DFT results

formula & symmetry & case & method & remark & result \\
\hline
monoclinic zirconium(IV) oxide & P2_1/c, No. 14 & Mg–Mg defect pair (Mg_Zr–Mg_Zr), charge -2, atom: O with 1 O at 1.49 Å, 1 Mg at 2.04 Å and 1 Zr at 2.23 Å, 2.0 Å from the defect & HSE06 ΔSCF on r2SCAN geometries & such values missed their lab check & O 1s core-level shift relative to the same site in the perfect crystal 1.97 eV; ΔE_B(O 1s) relative to the perfect-crystal O site average 1.72 eV \\
bare (111)-oriented Ir & - & band of the antisymmetric Si-C stretch of CH3 bonded to Si (mixed with the rock of CH3 bonded to Si; one mode per cell) at the reacting site after the step SiMe3* → SiMe2* + Me* (earlier: SiMe3(NMe2) dissociates at its bond to NMe2), 1.0 nm² cell & r2SCAN+rVV10 & not checked against measurements; the product may have lower forms & IR intensity per cell from the dynamic dipole normal to the surface 0.2 km/mol \\
β-Si3N4(0001) surface with 6.0 NH2/nm² and 6.0 NH/nm² & - & reaction Si-N-H* + AlCl3 → Si-N-AlCl2* + HCl (next cycle's ligand exchange; following N-H* + SiCl4 → N-SiCl3* + HCl and then N-SiCl3* + NH3 → N-SiCl2(NH2)* + HCl and then N-SiCl2(NH2)* + NH3 → N-SiCl(NH2)2* + HCl and then N-SiCl(NH2)2* + NH3 → N-Si(NH2)3* + HCl; the grafted Si is bonded to one NH of the surface), 1.50 nm² cell & r2SCAN+rVV10 & charges from the smooth valence density & atoms-in-molecules (Bader) charge on the reacting hydrogen in the activated complex 0.50 e; atoms-in-molecules (Bader) charge on the reacting aluminum in the activated complex 2.41 e; atoms-in-molecules (Bader) charge on the reacting chlorine in the activated complex -0.75 e \\
dissociation of adsorbed SiH3Cl into SiH2Cl* and H* on Si-terminated MoSi2(112) (tetragonal phase) bearing 4.0 PF3 per nm² & - & 1.24 nm² cell & harmonic transition-state theory on rev-vdW-DF2 & this method missed its lab check on clean surfaces' barriers; the layer has a lower arrangement that the search missed; the search may have missed a lower arrangement of the layer & log10 of the reactive sticking coefficient at 300 °C, neglecting site blocking by the layer -4.6 \\
molybdenum hemicarbide & Pbcn, No. 60 & Hf diffusion via vacancies, on Mo's site, paired with a vacancy of Mo, axes a < c < b, rich limits set by the pure elements or spontaneous vacancies, ignoring other compounds & optB86b-vdW on r2SCAN geometries & the same calculation in r2SCAN missed its lab check; diffusion in real samples may be far faster & activation energy of diffusion with equilibrium vacancies, Mo-rich 5.35 eV; activation energy of diffusion with equilibrium vacancies, C-rich 5.07 eV \\
amorphous In-Ga-O with In:Ga = 2:1 & - & In atom (bonded to 6 O; to 5 O without the defect; 3.80 Å from the defect) at an O vacancy holding one H (charge +1; as H on metal; the missing O was bonded to 2 In and 2 Ga; nearest metals In at 1.9 Å, Ga at 2.0 Å, In at 2.1 Å, Ga at 2.9 Å and Ga at 3.6 Å) & HSE06 on r2SCAN geometries & such values missed their lab check, which had only other elements; a learned potential made the glass; includes a lasting rearrangement of the glass & ¹¹⁵In NQCC (C_Q) 49 MHz \\
Ge4Se3S & P-1 & Pd on Ge's site, an ordered alloy, on the 2i site with 1 S + 2 Se neighbours at a mean 2.53 Å, with the pure elements as reservoirs & rev-vdW-DF2 with HSE06 band edges & not checked against measurements & defect formation energy E^f for a mid-gap Fermi level 0.76 eV; preferred defect charge q with the electron chemical potential at mid-gap -2 e \\
silicon (100) surface (2×1) whose dimers each carry one hydrogen atom and one OH group, with all the groups on the same side of the row & - & surface O atom (bonded to Si, and to Hf of the adsorbate; 0.2 Å above the adsorbate-free surface's top heavy atom) beside reacted Hf(NEt2)4 (turned into C16H41HfN4 (with H from the slab, on O)), coverage 0.42 per nm² & HSE06 ΔSCF on r2SCAN+rVV10 geometries & its lab check passed, but had no case like this; the surface is metastable, as it has a lower form; other products may be lower & E_B(O 1s) (adsorbate-free surface E_vac = 0, calibrated to one experimental line) 534.55 eV \\
gas-phase dissociation SbH(iPr)2 → Sb(iPr)2 + H & - & - & PBE0-D3(BJ)//ωB97X-D3(BJ) & not checked against measurements & BDE at 0 K 2.74 eV \\
chd ligand loss on Ru(0001) (RuO(chd)* → RuO* + chd*) & - & chd: 1,3-cyclohexadiene & harmonic transition-state theory on r2SCAN+rVV10//rev-vdW-DF2 & the same calculation in rev-vdW-DF2 missed its lab check on barriers; the barrier may be too low, as DFT didn't follow the whole path & log10 of the reverse reaction rate per site in s⁻¹ at unit coverages and 300 °C 6.0 \\
tantalum heminitride & P-3m1, No. 164 & unsupported (10-10) film with a thickness of 1.78 nm, made, 20 atomic layers, both faces Ta-terminated and cut 0.89 Å above the next Ta layer, 300 K, current along [1-210] & PBEsol on rescaled r2SCAN geometries & not checked against measurements; functionals differ widely on its moments & ballistic conductance per unit width at E − E_F = -0.2 eV 12.3 G₀/nm; ballistic conductance per unit width at E − E_F = -0.1 eV 12.6 G₀/nm; ballistic conductance per unit width at E − E_F = +0.1 eV 13.4 G₀/nm; ballistic conductance per unit width at E − E_F = +0.2 eV 13.8 G₀/nm \\
the reaction Mo(cyclo[C(CH2)CHCHCHCHCH])(PhMe)* → Mo(PhMe)* + cyclo[C(CH2)CHCHCHCHCH]* on Mo(110) precovered with 9.1 O per nm² & - & 1.75 nm² cell & RPBE//rev-vdW-DF2 & the saddle has no imaginary mode on a rigid slab; the clean surface was searched harder than the layer; the saddle is mainly another motion than the bond's breaking; it binds differently on the clean surface; the clean surface's cell may differ in width & E_TS(covered) − E_TS(clean), both relative to the gas phase 1.81 eV \\
oxidative attack of aqueous H2O2, together with HF, on the Si–Ge bond of the SiGe model cluster Si(GeH3)3-GeH3 & - & 3 further explicit waters, etchant at 1 mol/L, its parts already together, one-step oxidation & r2SCAN-D4/SMD//B3LYP-D4 & this method missed its lab check; ωB97M-V's barriers for Ge and SiGe are far above those from measured etch rates & largest free energy barrier at 25 °C measured from the reactants or any preceding minimum 100.1 kJ mol⁻¹; base-10 logarithm of the per-bond Eyring rate in s⁻¹ at 25 °C and a pre-associated etchant concentration of 1 mol L⁻¹ -4.7 \\
amorphous In-Ga-O with In:Ga = 1:1 & - & 12 O atoms (those within 4 Å of the defect) at an O vacancy (charge +2; the missing O was bonded to 3 In and 1 Ga; nearest metals In at 2.4 Å, In at 2.5 Å, Ga at 2.7 Å, In at 2.7 Å and Ga at 3.2 Å) & r²SCAN & not checked against measurements; a learned potential made the glass; the structure isn't a minimum in HSE06; without the cell's charged background, about 0.2 eV higher per unit of positive charge & site-averaged initial-state O 1s CLBE shift relative to the same sites without the defect 0.20 eV \\
amorphous In-Ga-O with In:Ga = 1:2 & - & Ga atom (with a share of the trapped electrons; neighbours O at 1.82, 1.88 and 1.90 Å; nearest metal In at 2.58 Å; 1.65 Å from the defect) at an O vacancy with one H 3.6 Å away (charge -1; as H on metal; the missing O was bonded to 1 In and 2 Ga; the metals nearest to the vacant site are In at 1.5 Å, Ga at 1.7 Å, In at 2.5 Å, Ga at 3.0 Å and Ga at 3.3 Å) & HSE06 on r2SCAN geometries & such values missed their lab check; a learned potential made the glass; metals trap two of the electrons, and in HSE06 such forms are almost never as stable as charge +1 & ⁷¹Ga C_Q -22.5 MHz; asymmetry parameter η of the electric field gradient tensor 0.30 \\
HfZrO4 & Pc & Ga on Hf's site next to La on Zr's site, polar orthorhombic phase, Hf and Zr in alternate (001) planes, charge -1, spin 1/2, about C1 symmetry, nucleus: O with 2 Zr at 2.04 to 2.17 Å and 1 Hf at 2.13 Å, 2.58 Å from the atom with the most spin & HSE & this charge is never the stable one & spin-up minus spin-down p occupation in the atom's PAW sphere 0.034 electrons \\
amorphous In-Ga-Zn oxide (In:Ga:Zn = 2:3:1) & - & In atom (bonded to 5 O; 3.96 Å from the defect) at an O vacancy (charge 0; the missing O was bonded to 1 In and 2 Ga; nearest metals Ga at 1.6 Å, Ga at 1.6 Å, In at 2.3 Å, Ga at 3.5 Å and Ga at 3.8 Å) & r²SCAN & not checked against measurements; a learned potential made the glass; with the core hole its sign may differ & In 1s XPS binding energy shift (initial-state approximation) referenced to the mean of all In sites in the defect-free film -0.03 eV; initial-state In 1s core-level binding energy shift relative to the same atom in the defect-free structure -0.02 eV \\
OH on an initially clean (110) surface of InAs & - & coverage 0.64 per nm², intact & rev-vdW-DF2//r2SCAN+rVV10 & the same calculation in r2SCAN+rVV10 missed its lab check & energy of adsorption, negative when adsorption is favorable -2.34 eV \\
cubic yttrium sesquioxide & Ia-3, No. 206 & Si atom occupying an Y lattice site (Si_Y), on the Y site with 6 O neighbours at a mean 2.28 Å, net spin 0 μB at charge -1 and 1 μB at charge -2, in a metastable form at charge -2 & HSE & it has rearranged away from the named sites; the host also self-traps holes; such energies were too low in their lab check & vertical PL energy, valence band hole captured by the defect at q = -2 4.34 eV \\
amorphous HfAl2O5 network & - & one Ar atom, at one cell's lowest site, centred 2.03 Å from the nearest atom of the undisturbed glass, closest contact Ar to O 2.67 Å & r2SCAN+rVV10 & not checked against measurements; a learned potential made the glass; bonds of the glass change & gas insertion energy E_ins (w.r.t. the free gas, negative for binding) 1.44 eV; change in zero-point energy on dissolution 0.04 eV \\
H interstitial near the Ge(001) interface with SiO2 & - & 1.0 Å into the amorphous SiO2 from interface 2, bonded to 1 O at charge +1, bonded to 1 Ge at charge -1, Fermi level at the VBM of Ge, against H2 molecules & r²SCAN & one site in one model; not checked against measurements & E^f (q = +1) 0.49 eV \\
zinc-blende InP & F-43m & In on P's site, net spin 3 μB at charge +1 and 2 μB at charge 0 & r²SCAN & such barriers missed their lab check, and real ones can be far lower & nonradiative electron capture barrier in the Marcus approximation, charge state +1 before capture 0.13 eV; classical h⁺ capture barrier (CCD curve crossing, q_initial = 0) 0.07 eV; Marcus barrier height for hole trapping at the defect with charge 0 0.05 eV \\
monolayer of NbOF2 isostructural with NbOI2 & - & relaxed from a polar start & GGA-PBEsol & not checked against measurements; another form is lower than the polar one & VBM energy with the top-side vacuum level set to zero -6.046 eV; conduction band edge E_c relative to the vacuum level on the upper side -5.809 eV \\
gallium mononitride & - & Cr atom occupying a Ga lattice site (Cr_Ga), neutral, 3 unpaired electrons, averaged over directions & HSE06 (partly with r2SCAN force constants) + T-matrix and Boltzmann transport & the same calculation in r2SCAN missed its lab check; leaves out scattering by the defect's spin or reorientation; from a small supercell, whose images affect the defect strongly; the force constants are rough & defect concentration giving Δκ_L/κ_L,0 = −10% at 300 K 9.3e+18 cm^-3; defect concentration giving Δκ_L/κ_L,0 = −50% at 300 K 1.3e+20 cm^-3 \\
amorphous In-Ga-O with In:Ga = 1:5 & - & O atom (bonded to 3 Ga; 3.23 Å from the defect) at an O vacancy with two H 4.0 and 5.8 Å away (charge +2; as one H on metal and a hydroxyl; the missing O was bonded to 3 Ga; the metals nearest to the vacant site are Ga at 2.1 Å, Ga at 2.2 Å, Ga at 2.6 Å, Ga at 2.8 Å and Ga at 3.0 Å) & LAK on r2SCAN geometries & such values missed their lab check; a learned potential made the glass; includes a lasting rearrangement of the glass & ¹⁷O NMR quadrupolar coupling parameter C_Q 4.40 MHz \\
adsorbate-free Al (111) facet & - & surface Al atom (bonded to 6 Al, and to B of the adsorbate; 0.3 Å above the adsorbate-free surface's top heavy atom) beside the adsorbed product of the step B2H6 → H* + B2H5* (B2H6 dissociates at its B-H bond), coverage 0.91 per nm² & RPBE ΔSCF on r2SCAN+rVV10 geometries & its lab check passed, but had no case like this; the product may have lower forms & BE(Al 2p3/2) relative to the Fermi edge with single-line experimental calibration 72.58 eV; Al 2p3/2 CLS relative to the substrate component -0.06 eV \\
diamond (carbon) & - & O–O defect pair (O_C–O_C), charge +1, spin 1/2, about Cs symmetry, nucleus: C with 4 C at 1.53 to 1.55 Å, 2.33 Å from the atom with the most spin, mean of 2 alike & DD-PBE0 on HSE06 geometries & - & ¹³C Fermi contact term a 42.7 MHz; dipolar part of the ¹³C hyperfine interaction, (A∥ − A_iso)/2 4.30 MHz; Voronoi atomic spin population ρ 0.038 electrons \\
Ta(110) (clean surface) & - & ordered monolayer of the phosphonic acid C10H6F17O3P (R-PO(OH)2 → RPO3H* + ½ H2, R = 1H,1H,2H,2H-perfluorodecyl), 3.26 molecules per nm², 1 per cell & rev-vdW-DF2 & this kind of calculation missed its lab check; such changes were mostly too negative & ΔΦ -2.22 eV \\
V_N near the Al2SiO5/GaN(0001) interface & - & 6.2 Å into the GaN from interface 2, the N face, (000-1), of GaN against Al2SiO5, at a site bonded to 4 Ga & HSE & one site in one model; a metastable level; this method missed its lab check; includes rebonding & vertical CTL from q = +3 to q = +2 with respect to the GaN VBM 1.49 eV; ionic relaxation energy in charge state +2 after a vertical transition from charge state +3 1.00 eV; vertical CTL from q = +2 to q = +3 with respect to the GaN VBM -0.43 eV; ionic relaxation energy in charge state +3 after a vertical transition from charge state +2 0.92 eV; configuration-coordinate difference ΔQ between the +3 and +2 charge states 4.4 amu^½ Å \\
amorphous InGaZnO4 with 6.9 OH per nm² & - & loss peak (mostly the antisymmetric N-C stretch of CH2 bonded to C and N) in the infrared difference spectrum (after less before, reacting groups only, field normal to the surface, 20 cm-1 line width) of the step O-SiH2(NEt2)* + H2O → O-SiH2(OH)* + HNEt2 (earlier: SiH2(NEt2)2 binds at O-H and loses NEt2 as HNEt2), 1.2 nm² cell & r2SCAN+rVV10 & not checked against measurements; one small patch, and a learned potential made the glass; the product may have lower forms & IR intensity loss per cell (equivalent single line of the same peak height) 16 km/mol \\
Ru2Al3 & I4/mmm, No. 139 & Y diffusion via vacancies, on Al's site, paired with a vacancy of Al & PBEsol on r2SCAN geometries & not checked against measurements; an upper bound; activation energies built on it missed their lab check & migration barrier within the (001) plane 1.64 eV; upper limit on the migration energy for diffusion in all three dimensions 3.87 eV; highest transition-state energy among the impurity hops, referenced to the ground-state impurity–vacancy complex 0.31 eV \\
a shorted capacitor of polar (Pca21) Hf0.5Zr0.5O2 (001) between Ti-ended TiN(111) electrodes & - & 8 cation planes thick, ordered alloy, rock-salt TiN strained to fit the film, single domain, polarization counted from cubic fluorite, with Ge in place of all the outermost cations at its top interface, polarized toward the top interface & RPBE on r2SCAN+rVV10 geometries & not checked against measurements; an interface reacted; the reference film became distorted at an interface & Δ(E_CBM − E_F) at the top interface relative to the stoichiometric termination 1.26 eV \\